Computed values

At the GGA-PBEsol level, the (100) surface of LiTaO3 in Cmcm (6.6 Å film) shows a surface energy γ of 0.1 J/m2.
According to r²SCAN, Cu5Pt in C2/m has a DOS at the Fermi level of 0.330 states/eV per atom.
According to GGA-PBEsol, an isolated sheet of Sb4SeSTe4 has an E_f of -0.1 eV atom⁻¹.
At the GGA-PBE level, Mg6SiGe2 in Immm (remark: doubtful: it includes the strain energy of another functional's geometry) shows an E_f of -0.2 eV atom⁻¹.
According to GGA-PBEsol, a thin (100)-oriented layer of WNbGe2Si2 (ca. 12 Å thick, in the ordered crystal's own setting) has a unit-cell edge length a of 3.281 Å, a b of 6.580 Å, an average nearest-neighbor distance of 2.600 Å and a thickness between the outermost atoms of 10.89 Å.
According to PBE+D3(BJ), perovskite KMgF3 in Pm-3m has a theoretical energy band gap of 7.3 eV.
According to r²SCAN, In5AlP2As3Sb in P1 has an E_f of -0.4 eV atom⁻¹.
According to PBE+D3(BJ), an isolated sheet of WTaS4 in Cm (1-layer) has a work function φ of 5.8 eV.